{"formula": "MgZn3S2Se2", "sg": "Pmm2", "xc": "HSE06 hybrid DFT", "density [g/cm^3]": 4.132, "mean distance to the closest neighbouring atom [Å]": 2.415, "cell length a [Å]": 3.968, "unit cell dimension b [Å]": 3.981, "unit-cell parameter c [Å]": 11.26, "mean distance between the magnesium site and the 4 closest atoms [Å]": 2.495}
{"formula": "triclinic C4H9NO2Se", "sg": "P-1, triclinic", "case": "+1% uniaxial strain along [010]", "xc": "r2SCAN+D3(BJ)", "strain energy per atom [meV atom⁻¹]": 0.139, "tension-positive uniaxial stress [GPa]": 0.462}
{"formula": "PtCu3", "sg": "Pm-3m", "case": "+2% biaxial strain in the (110) plane", "xc": "r2SCAN meta-GGA", "density [g/cm^3]": 12.52, "mean distance to the closest neighbouring atom [Å]": 2.560, "minimum first-shell coordination distance d_min of Pt [Å]": 2.560, "longest Pt–X distance (X = first-shell neighbor) [Å]": 2.658, "strain along the (110) plane normal [%]": -1.738}
{"formula": "Al4N2AsSb", "sg": "P3m1", "case": "at 15 GPa", "xc": "DFT (PBEsol)", "average volume per atom [Å³/atom]": 14.0}
{"formula": "tetragonal InMgSbSn", "sg": "P4mm, tetragonal", "case": "on the lattice of MgInSnBi", "xc": "BLYP", "average band velocity magnitude at EF [10⁵ m/s]": 8.115}
{"formula": "Fe4CoNi15", "sg": "P4/mmm", "case": "-3% uniaxial strain along [110]", "xc": "DFT (PBEsol)", "cell length a [Å]": 3.427, "unit-cell parameter c [Å]": 17.76, "density [g/cm^3]": 9.258, "mean distance to the closest neighbouring atom [Å]": 2.387, "minimum first-shell coordination distance d_min of Ni [Å]": 2.387, "longest Ni–X distance (X = first-shell neighbor) [Å]": 2.472}
{"formula": "tetragonal AgBi2Pd9", "sg": "P4/mmm, tetragonal", "xc": "HSE06 hybrid DFT", "computed energy band gap [eV]": 0.00}
{"formula": "tetragonal CrO6Sn2", "sg": "P42/mnm, tetragonal", "case": "-1.6% uniaxial strain along [110]", "xc": "HSE06 hybrid DFT", "computed energy band gap [eV]": 2.18}
{"formula": "CaCu4As2", "sg": "R-3m", "case": "+1.2% shear strain between [11-20] and [1-100]", "xc": "DFT-LDA", "mean density of states in a window of roughly ±0.2 eV centred on EF [states/eV per atom]": 0.200}
{"formula": "Ga5Al3As8", "sg": "Cm", "xc": "PBE0@PBE", "computed energy band gap [eV]": 2.22}
{"formula": "orthorhombic Ir3SnY3", "sg": "Cmcm, orthorhombic", "case": "on the lattice of Y3Co3Sn", "xc": "HSE06 hybrid DFT", "mean density of states in a window of roughly ±0.4 eV centred on EF [states/eV per atom]": 0.474}
{"formula": "orthorhombic Co5IrTi6", "sg": "Immm, orthorhombic", "case": "-1% uniaxial strain along [010]", "xc": "r2SCAN meta-GGA", "average volume per atom [Å³/atom]": 13.6}
{"formula": "triclinic C18H16N2O4", "sg": "P-1, triclinic", "case": "at 4.5 GPa", "xc": "rVV10", "remark": "doubtful: two programs disagree under rVV10", "me* [m₀]": 2.43}
{"formula": "W2Ru7Ni", "sg": "P3m1", "xc": "SevenNet-0 (machine-learned potential)", "enthalpy of formation [eV atom⁻¹]": 0.12}
{"formula": "triclinic Ba2Na2O2S4U", "sg": "P-1, triclinic", "case": "+4.5% biaxial strain in the (001) plane", "xc": "r2SCAN meta-GGA", "cell length a [Å]": 6.676, "unit cell dimension b [Å]": 7.044, "unit-cell parameter c [Å]": 6.615, "density [g/cm^3]": 4.403, "mean distance to the closest neighbouring atom [Å]": 2.467, "minimum first-shell coordination distance d_min of Na [Å]": 2.569}
{"formula": "triclinic C6H10Cl4N4Pt", "sg": "P-1, triclinic", "xc": "r2SCAN+D3(BJ)", "me* [m₀]": 2.61}
{"formula": "Rb3CrH6", "sg": "Fm-3m", "xc": "N12", "magnetization M [μ_B/atom]": 0.30}
{"formula": "triclinic O6PdPtSe2", "sg": "P-1, triclinic", "case": "-2% uniaxial strain along [001]", "xc": "r2SCAN+rVV10", "longest Pd–X distance (X = first-shell neighbor) [Å]": 2.022}
{"formula": "orthorhombic Au5Nb", "sg": "Cmmm, orthorhombic", "case": "+2% biaxial strain in the (001) plane", "xc": "r2SCAN+SOC", "mean density of states in a window of roughly ±0.2 eV centred on EF [states/eV per atom]": 0.749, "strain energy per atom [meV atom⁻¹]": 3.192, "mean in-plane normal stress in the tension-positive convention [GPa]": 1.550}
{"formula": "InGa2Te3", "sg": "C2/m", "xc": "HSE06+D3(BJ)", "computed Eg^dir [eV]": 1.622}
{"formula": "Ag4Au5Zn", "sg": "P2/m", "case": "-0.5% uniaxial strain along [100]", "xc": "HSE06 hybrid DFT", "computed energy band gap [eV]": 0.00}
{"formula": "cubic AuNi2Sn", "sg": "F-43m, cubic", "xc": "LAK", "mean density of states in a window of roughly ±0.2 eV centred on EF [states/eV per atom]": 0.582, "average band velocity magnitude at EF [10⁵ m/s]": 6.190}
{"formula": "triclinic Rb2S4SeTe", "sg": "P1, triclinic", "case": "+2.4% uniaxial strain along [001]", "xc": "r2SCAN meta-GGA", "computed energy band gap [eV]": 1.41}
{"formula": "orthorhombic F2Hg", "sg": "Pnma, orthorhombic", "xc": "r2SCAN meta-GGA", "remark": "doubtful: two programs disagree under PBEsol", "computed energy band gap [eV]": 1.28}